[PBE] MgCdS2 (P3m1), +1% uniaxial strain along [1-100]: unit cell dimension a = 4.149 Å, c = 6.657 Å, crystal density = 3.385 g/cc, mean NN distance = 2.495 Å, minimum first-shell coordination distance d_min of Cd = 2.551 Å, longest Cd–X distance (X = first-shell neighbor) = 2.570 Å
[PET-OMat-S (machine-learned potential)] Bi2 Rb1 (Fd-3m), ε_biax = -1% in the (001) plane: mean atomic volume = 37.6 Å³/atom
[PBE] Hg1 Mg1 Se2 (R3m): unit cell dimension a = 4.352 Å, c = 21.06 Å, crystal density = 5.521 g/cc, mean NN distance = 2.631 Å, minimum first-shell coordination distance d_min of Se = 2.608 Å, longest Se–X distance (X = first-shell neighbor) = 2.708 Å
[PBEsol] Mn1 O2 Zn1 (P-6m2) (remark: not the ground state): density of states within about 0.2 eV of the Fermi energy = 0.162 states/eV per atom, average vF = 3.354 10⁵ m/s, spin polarisation in the vicinity of the Fermi level = 79.94 %, largest on-site spin moment = 4.369 μB
[LDA] InAlSb2 (P-4m2), at 2 GPa: relative volume change = -3.453 %
[vdW-DF-cx] O2 Pb1 Se1 Ti1 (Pmm2): mean atomic volume = 17.5 Å³/atom
[PBE] C1 Ge3 Ru4 (R3), under uniaxial strain of +1.5% in the [0001] direction, other dimensions fixed (remark: without LO-TO splitting): top zone-centre optical mode = 574 cm^-1
[r2SCAN+rVV10] SnS (P63/mmc): polycrystalline longitudinal sound velocity = 4.023 km/s, transverse wave speed cT in a polycrystalline solid = 2.107 km/s, θD from the mean sound velocity = 241.8 K; vs lab value: SnS (Pnma): longitudinal speed of sound = 3715 m/s, or 3.715 km/s (ultrasonic pulse echo), transverse speed of sound = 1701 m/s (ultrasonic pulse echo); SnS (orthorhombic, Pnma): Debye temperature = 270 K (80 K)
[PBEsol] S3 Sb2, sheet: unit cell dimension a = 3.807 Å, unit-cell parameter b = 10.73 Å, mean NN distance = 2.510 Å, separation of the outermost nuclei along the surface normal = 4.966 Å
[rSCAN] fcc Cs (remark: doubtful: it includes the strain energy of another functional's geometry): ΔE vs. BCC = 0.36 meV atom⁻¹
[PET-OMAD-S+D3(BJ) (machine-learned potential)] Cd1 O4 Zn3 (P3m1), under uniaxial strain of +4.5% in the [0001] direction, other dimensions fixed (remark: without LO-TO splitting): top zone-centre optical mode = 553 cm^-1
[rev-vdW-DF2] Ge1 O2 Sn1 (Cmc21): electron effective mass m* = 0.44 m_e
[PET-OMat-S (machine-learned potential)] Nb1 Ni1 Si1 (F-43m): bulk modulus B = 181 GPa
[PBEsol] B2 C1 Hg1 Si1 (Pmn21): crystal density = 6.458 g/cc, mean NN distance = 1.894 Å, unit cell dimension a = 2.896 Å, unit-cell parameter b = 11.75 Å, c = 3.965 Å, average distance from the Si site to its 4 nearest neighbors = 2.082 Å
[LDA] Hg3 S8 Zn5 (Pm): mean atomic volume = 20.8 Å³/atom
[rigid-ion Morse (force field)] Ba1 Ca1 O6 Sn2 (Fm-3m): mean atomic volume = 13.5 Å³/atom